{"compound": "Ta3Ga", "space_group": "Cmmm", "method": "r²SCAN", "calculated band gap [eV]": 0.00}
{"compound": "Mo1 Se3 Te1 W1", "space_group": "No. 1", "system": "uniaxial [001] strain of -1%", "method": "r²SCAN+rVV10", "remark": "doubtful", "electron effective mass [electron masses]": 0.55}
{"compound": "silver tellurite", "space_group": "No. 12", "system": "uniaxial [100] strain of -2%", "method": "GGA-PBEsol", "energy relative to the unstrained cell [meV/atom]": 0.671, "uniaxial stress, positive in tension [GPa]": -0.547}
{"compound": "L12 ZrAl3", "space_group": "Pm-3m", "method": "GGA-PBEsol", "density [g/cm³]": 4.233, "mean distance to the nearest neighbour [Å]": 2.880, "lattice constant a [Å]": 4.072, "mean distance from the Zr site to its 12 nearest neighbours [Å]": 2.880, "lab value": "a = 4.08 Å (L1_2); ZrAl3 (tetragonal, I4/mmm): density 4.1 g/cm³"}